DFT results

formula  system  functional  remark  infrared intensity (per cell, field normal to the surface) [km/mol]
hydroxylated α-Al$_2$O$_3$(0001) (15.3 bridging OH/nm²)  band of the Si-O stretch of O bonded to two Al and Si (mixed with the bend of OH bonded to two Al; skeletal bend at Si bonded to three C and O; one mode per cell) at the reacting site before the step O-SiMe3* + Al2Me6 → O-Al2Me5* + SiMe4 (earlier: SiMe3(NMe2) binds at O-H and loses NMe2 as HNMe2), 1.4 nm² cell  rev-vdW-DF2  not checked against measurements  66